First-principles data

At the hybrid DFT (HSE06) level, Cu substituting for Si at the Σ7 (321)[-111] symmetric tilt grain boundary in diamond-cubic Si (charge 0, one solute atom per 1.66 nm²) (remark: not checked against measurements) shows a segregation energy from a substitutional site in bulk Si (negative if bound) (most stable site) of -1.46 eV.